Simulation summary

At the r²SCAN level, a dilute Zn solute in Ti5Si3 (P63/mcm) (remark: it replaces Si) shows a solute-induced volume change of 2.2 Å³ per solute atom.